Calculated properties

When SnMoTe₄ [P6̄m2, no. 187] is calculated with rev-vdW-DF2, the computed band gap E_g is 0.00 eV.
When Ag₃Cl₂Br [I4/mmm, no. 139] is calculated with PBE0@PBE, the computed band gap E_g is 2.63 eV.
We ran HSE06@PBE on K₃Sb [P6₃/mmc, no. 194] and found that its computed band gap E_g is 1.00 eV. Experiment gives it a band gap of 1.1 eV (hexagonal, n-type photocathode).
When LiAgF2 [R-3m] (-3% uniaxial strain along [1-100], other dimensions held) is calculated with PBE0@PBE, the computed band gap E_g is 3.89 eV.
We ran RPBE on Co₃PtGeSi₃ [R3, no. 146] (-1.2% (0001) biaxial strain) and found that its computed band gap E_g is 0.00 eV.
We ran DFT-LDA on HfO2 [C2/m] (+1.6% biaxial strain in the (100) plane) and found that its computed band gap E_g is 4.67 eV. In the lab, HfO2 (phase not stated) shows a band gap of 6.0 eV (gate oxide).
When HfSi₅Ge₆ [P4̄m2, no. 115] is calculated with DFT (PBE), the computed band gap E_g is 0.00 eV.
When Al₃PAs₂ [Imm2, no. 44] is calculated with HSE06 hybrid DFT (remark: doubtful: the step to a band edge, which was taken from another method's bands, may not hold here), the computed band gap E_g is 2.14 eV.